DFT (r2SCAN) gives GaZn₅Zr₆(100) (Immm) (top layer GaZn5Zr6, then GaZn5Zr6) a half the trace of the surface stress tensor (tensile positive) of 2.2 N/m.

hybrid DFT (HSE06) gives ferroelectric orthorhombic HfO₂(210) (top layer HfO, then HfO and O, from the bulk band edges) an EA of 1.66 eV. In experiments on HfO2 (phase not stated), the electron affinity is 2.7 eV.

r2SCAN with HSE06 band edges gives a Ta-on-Tb antisite defect in TaTbO₄ (C2/c) (remark: further charges may be stable) an emission FWHM at room temperature for hole capture in charge state +1 of 0.65 eV.

r2SCAN+rVV10 with HSE06 band edges gives a Ga monovacancy in Ga₄GeSb₂Te (I4̄2m) a trap level E_t − E_v (2-/3-) of 0.61 eV and a trap depth E_c − E_t (2-/3-) of 0.30 eV.

hybrid DFT (HSE06) predicts that P migration by the vacancy mechanism in SiC (3C, on Si's site, paired with a vacancy of Si, charge +1) (remark: In r2SCAN the search met a form with two or more host atoms on other elements' sites, 3.4 eV under the path's top; The program warned of excitonic_instability at the lowest form or on the highest hop, so an electronic state may not be the lowest; At the highest saddle the closed shell isn't the lowest electronic state; If the spin changes on the way, to 2 unpaired electrons, the barrier in r2SCAN could be as low as 5.68 eV; If the spin changes on the way, to 2 unpaired electrons, the barrier in HSE06 could be as low as 6.40 eV; this method missed its lab check) has an E_m (3D) of 7.07 eV.

DFT (r2SCAN) gives PtRhYSi₂(001) (P4/nmm) (top layer Si, then 2 Rh) a work function φ of 4.91 eV.

r2SCAN with HSE06 band edges gives a Hf monovacancy in SnHfO₄ (Cmmm) a PL band width W(300 K) for electron capture by the -3 state of 0.66 eV.

DFT (r2SCAN) gives a neutral Cu vacancy in CuSe (Cmcm) (site 4c at 0 0.08 0.25, Cu-rich) an E_form of 0.45 eV.

r2SCAN with HSE06 band edges predicts that K at the Ba position in Bi₂BaO₆ (P3̄1m) has a trap level E_t − E_v (+/0) of 0.78 eV, a donor ionization energy (+/0) of 2.04 eV, an acceptor ionization energy (0/-) of 0.94 eV and a trap depth E_c − E_t (0/-) of 1.87 eV.

DFT (r2SCAN) predicts that VTaB₃(010) (Cmcm) (top layer V, then B) has a work function φ of 3.79 eV.

DFT (r2SCAN) gives half-Heusler IrHfSb(110) (top layer IrHfSb, then IrHfSb, from the bulk band edges) an EA of 3.06 eV.

DFT (r2SCAN) predicts that AuZr₂(001) (I4/mmm) (top layer a half-occupied layer of Au, then Zr) has a work function φ of 4.50 eV.

DFT (r2SCAN) gives Co₆ScGe₄(101̄0) (P6̄m2) (top layer Sc, then Co) a work function φ of 3.48 eV.

DFT (r2SCAN) predicts that ScFe4P2 (P42/mnm) has a net magnetic moment μ of 1.43 μ_B/atom.

r2SCAN with HSE06 band edges gives a Dy-on-Ge antisite defect in AgDy₃GeS₇ (P6₃) (in the growth that favours it most) (remark: further charges may be stable) an E_form (E_F at midgap) of 2.00 eV.

r2SCAN+rVV10 with HSE06 band edges predicts that a Sn self-interstitial in SnZnSb₂ (I4̄2d) (in the growth that favours it most) (remark: further charges may be stable) has an E_form (E_F at midgap) of 2.42 eV.

DFT (r2SCAN) gives Cu₃NiMg₂(011̄2) (R3̄m) (top layer a half-occupied layer of Cu, then Mg) a specific surface energy of 1.55 J/m2.

DFT (r2SCAN) predicts that the (10-11) surface of HfNbC2 (R-3m) (ending in half a plane of Nb over C) has a vertical relaxation of surface niobium (negative towards the centre of the slab) of -0.24 Å.

DFT (r2SCAN) gives the (10-10) surface of Ca5P3F (P63/mcm) (ending in P over Ca) a calculated energy gap at the surface of 0.58 eV.

r2SCAN+rVV10 with HSE06 band edges predicts that Mg vacancy in Mg2HgTe3 (Cc) (site 4a at 0.0 0.25 0.5, in the growth that favours it most) (remark: further charges may be stable) has an E_form (E_F at midgap) of 1.26 eV.

r2SCAN+rVV10 gives the (100) surface of Cd2ZnTe2Se (Cmc21) (ending in CdTe over ZnSe) a half the trace of the surface stress tensor (tensile positive) of 0.6 N/m.

r2SCAN+rVV10 with HSE06 band edges predicts that an Ag-on-In antisite defect in In₅AgSe₈ (P4̄2m) (site 1b at 0.5 0.5 0.5, in the growth that favours it most) (remark: further charges may be stable) has an E_form (E_F at midgap) of 0.71 eV.

hybrid DFT (HSE06) gives Nb on W's site next to a vacancy of W in 2H-WSe2 (P63/mmc) (remark: another spin is within 0.1 eV) a magnetic moment (q = 0) of 3 μ_B, a magnetic moment (q = -1) of 2 μ_B, a magnetic moment (q = -2) of 1 μ_B and a magnetic moment (q = -3) of 0 μ_B.

DFT (r2SCAN) predicts that TiSi₂O₆(100) (C2/c) (top layer O, then Ti, from the bulk band edges) has an EA of 4.51 eV.